RuIr (space group P4/mmm) / DFT-LDA / lowest q = 0 optical phonon frequency ν_opt (minus sign if imaginary): 159.4 cm^-1
CdBeSSe (space group P3m1) / DFT (PBEsol) / lowest q = 0 optical phonon frequency ν_opt (minus sign if imaginary): 61.94 cm^-1 / orientationally averaged electronic relative permittivity εr,∞: 6.240 / lattice thermal conductivity (κxx + κyy + κzz)/3 at 300 K: 12.83 W m-1 K-1 / lattice contribution to the thermal conductivity normal to the c axis at 300 K: 14.03 W m-1 K-1 / c-axis κ_lat at 300 K: 10.44 W m-1 K-1 / κl,avg (300 K, no isotope scattering): 13.57 W m-1 K-1